r2SCAN+rVV10 run on monoclinic (P21/c) HfO2 with Si on 6.25% of the cation sites and uncompensated vacancies on 1.56% of the O sites, stress-free, one quasi-random Hf30Si2O63 cell (remark: not checked against measurements) finished: mean static dielectric constant at fixed strain = 17.4, orientationally averaged ε_∞ = 4.58, smallest principal static relative permittivity, strain-clamped = 14.8, middle principal static relative permittivity at fixed strain = 17.7, greatest principal value of the static relative permittivity tensor at zero strain change = 19.8
r2SCAN run on polar orthorhombic (Pca21) Hf0.5Zr0.5O2 with Sr on 6.25% of the cation sites and compensating vacancies on 3.12% of the O sites, (111) film at -2% biaxial strain, one quasi-random Hf15Zr15Sr2O62 cell (remark: not checked against measurements) finished: mean static dielectric constant at fixed strain = 24.5, ε_⊥ (static, normal to the film plane, fixed strain) = 27.1, orientationally averaged ε_∞ = 4.75, low-frequency dielectric constant along [100], the long axis, at constant strain = 20.6, clamped static relative permittivity along b = 23.6, static dielectric constant along the polar c axis at fixed strain = 29.2
r2SCAN run on vacancy-compensated Y-doped Pca2₁ HfO2, Y on 6.25% of cation sites and vacancies on 1.56% of O sites, (111) film, 0% epitaxial strain, one Hf30Y2O63 SQS supercell (remark: not checked against measurements) finished: mean static dielectric constant at fixed strain = 21.7, ε_⊥ (static, normal to the film plane, fixed strain) = 21.5, orientationally averaged ε_∞ = 4.64, low-frequency dielectric constant along [100], the long axis, at constant strain = 19.1, clamped static relative permittivity along b = 23.2, static dielectric constant along the polar c axis at fixed strain = 22.8
LDA run on vacancy-compensated N-doped ZrO2 (monoclinic, P21/c) with 3.12% N on anion sites and 1.56% vacancies on O sites, lattice-matched to the (001) plane of the polar phase at +2% biaxial strain, in its own lowest-energy orientation, Zr32O61N2 supercell (remark: not checked against measurements) finished: mean static dielectric constant at fixed strain = 19.3, static relative permittivity perpendicular to the film, strain fixed, long and twofold axes in-plane = 21.4, orientationally averaged ε_∞ = 5.37, smallest principal static relative permittivity, strain-clamped = 16.7, middle principal static relative permittivity at fixed strain = 19.9, greatest principal value of the static relative permittivity tensor at zero strain change = 21.4
PBEsol run on polar orthorhombic (Pca21) Hf0.5Zr0.5O2 with La on 3.12% of the cation sites, Gd on 3.12% of the cation sites and compensating vacancies on 1.56% of the O sites, stress-free, one quasi-random Hf15Zr15LaGdO63 cell finished: mean static dielectric constant at fixed strain = 24.8, low-frequency dielectric constant along [100], the long axis, at constant strain = 21.8, clamped static relative permittivity along b = 26.4, static dielectric constant along the polar c axis at fixed strain = 26.1
r2SCAN+rVV10 run on vacancy-compensated Sc-doped Pca2₁ HfO2, Sc on 6.25% of cation sites and vacancies on 1.56% of O sites, (001) film, -1% epitaxial strain, one Hf30Sc2O63 SQS supercell (remark: not checked against measurements) finished: mean static dielectric constant at fixed strain = 20.0, ε_⊥ (static, normal to the film plane, fixed strain) = 21.2, orientationally averaged ε_∞ = 4.70, low-frequency dielectric constant along [100], the long axis, at constant strain = 17.9, clamped static relative permittivity along b = 21.0, static dielectric constant along the polar c axis at fixed strain = 21.2
PBEsol run on tetragonal (P42/nmc) ZrO2 with uncompensated vacancies on 3.12% of the O sites, clamped to the polar phase's (001) plane at -2% biaxial strain, in its own lowest orientation, Zr32O62 cell (remark: the same calculation in r2SCAN+rVV10 missed its lab check) finished: mean static dielectric constant at fixed strain = 42.6, ε_⊥ at constant strain (4-fold axis in-plane) = 57.6, smallest principal static relative permittivity, strain-clamped = 20.1, middle principal static relative permittivity at fixed strain = 49.8, greatest principal value of the static relative permittivity tensor at zero strain change = 57.8
LDA run on Gd+Ta co-substituted ZrO2 with the tetragonal P42/nmc structure (cation-site fractions: 12.5% Gd, 12.5% Ta), fully relaxed, single Zr24Gd4Ta4O64 SQS (remark: the same calculation in r2SCAN+rVV10 missed its lab check) finished: mean static dielectric constant at fixed strain = 34.4, smallest principal static relative permittivity, strain-clamped = 26.0, middle principal static relative permittivity at fixed strain = 38.5, greatest principal value of the static relative permittivity tensor at zero strain change = 38.7
LDA run on polar orthorhombic (Pca21) ZrO2 with Y on 6.25% of the cation sites and compensating vacancies on 1.56% of the O sites, stress-free, one quasi-random Zr30Y2O63 cell finished: mean static dielectric constant at fixed strain = 25.0, orientationally averaged ε_∞ = 5.40, low-frequency dielectric constant along [100], the long axis, at constant strain = 21.1, clamped static relative permittivity along b = 26.3, static dielectric constant along the polar c axis at fixed strain = 27.7
r2SCAN run on Y:HfO2, monoclinic P21/c, with Y on 6.25% of cation sites, compensating V_O on 1.56% and uncompensated V_O on 1.56% of O sites, fully relaxed, single Hf30Y2O62 SQS (remark: not checked against measurements) finished: mean static dielectric constant at fixed strain = 17.7, orientationally averaged ε_∞ = 4.68, smallest principal static relative permittivity, strain-clamped = 14.9, middle principal static relative permittivity at fixed strain = 18.4, greatest principal value of the static relative permittivity tensor at zero strain change = 19.9
PBEsol run on perovskite CaTiO3 with 2 Al for Ti and 1 O vacancy in 8 formula units, lowest arrangement found, stress-free, space group P1, pseudocubic axes a ≤ b ≤ c, single domain at 0 K and fixed strain (remark: the same calculation in r2SCAN+rVV10 missed its lab check; a very soft mode makes the permittivity uncertain along one axis; the cell is polar, so this may be a frozen ferroelectric's response; r2SCAN+rVV10 overestimates undoped CaTiO3's permittivity) finished: Tr(ε_static)/3 = 123, total (electronic + ionic) dielectric constant along a = 66.1, static dielectric constant along b = 81.0, static ε_r along c = 222
r2SCAN+rVV10 run on t-phase ZrO2 (P42/nmc) with 6.25% Lu (cation-site basis) and 1.56% compensating O vacancies (O-site basis), polar-phase (111) in-plane lattice, ε_∥ = -2%, this phase in its lowest-energy epitaxial orientation, single quasirandom Zr30Lu2O63 supercell (remark: this method missed its lab check) finished: mean static dielectric constant at fixed strain = 36.6, clamped out-of-plane static dielectric constant, with the fourfold axis tilted about 55° from the normal = 44.7, smallest principal static relative permittivity, strain-clamped = 20.2, middle principal static relative permittivity at fixed strain = 35.4, greatest principal value of the static relative permittivity tensor at zero strain change = 54.3
r2SCAN+rVV10 run on tetragonal (P42/nmc) HfO2 with Gd on 12.5% of the cation sites and compensating vacancies on 3.12% of the O sites, clamped to the polar phase's (111) plane at -2% biaxial strain, in its own lowest orientation, one quasi-random Hf28Gd4O62 cell (remark: this method missed its lab check; the tetragonal cell is distorted, and is tetragonal only on average) finished: mean static dielectric constant at fixed strain = 29.2, clamped out-of-plane static dielectric constant, with the fourfold axis tilted about 55° from the normal = 32.0, smallest principal static relative permittivity, strain-clamped = 25.0, middle principal static relative permittivity at fixed strain = 30.0, greatest principal value of the static relative permittivity tensor at zero strain change = 32.7
PBEsol run on vacancy-compensated Be-doped Pca2₁ HfO2, Be on 3.12% of cation sites and vacancies on 1.56% of O sites, fully relaxed, single Hf31BeO63 SQS finished: mean static dielectric constant at fixed strain = 22.3, low-frequency dielectric constant along [100], the long axis, at constant strain = 19.6, clamped static relative permittivity along b = 24.5, static dielectric constant along the polar c axis at fixed strain = 22.9
r2SCAN+rVV10 run on t-phase Hf0.5Zr0.5O2 (P42/nmc) doped with 3.12% Gd (cation-site basis) and 1.56% F (anion-site basis), fully relaxed, single Zr16Hf15GdO63F SQS (remark: this method missed its lab check; functionals disagree widely) finished: mean static dielectric constant at fixed strain = 66.0, smallest principal static relative permittivity, strain-clamped = 18.1, middle principal static relative permittivity at fixed strain = 84.8, greatest principal value of the static relative permittivity tensor at zero strain change = 95.0
r2SCAN run on vacancy-compensated Pb-doped Pca2₁ Hf0.5Zr0.5O2, Pb on 6.25% of cation sites and vacancies on 3.12% of O sites, fully relaxed, single Hf15Zr15Pb2O62 SQS finished: mean static dielectric constant at fixed strain = 24.6, low-frequency dielectric constant along [100], the long axis, at constant strain = 22.3, clamped static relative permittivity along b = 25.2, static dielectric constant along the polar c axis at fixed strain = 26.4